HSE06 hybrid DFT run on Sc2Ba2O5 (No. 123) (remark: doubtful) finished: directional harmonic mean hole mass ⟨1/mh*⟩⁻¹ = 1.155 m_0